Computed values

monoclinic NaN₃ by r²SCAN => modulus of rigidity (G) 10 GPa, elastic modulus (E) 27 GPa
Cs₂BaEuI₆ in P3 by GGA-PBE => average volume per atom 61.2 Å³/atom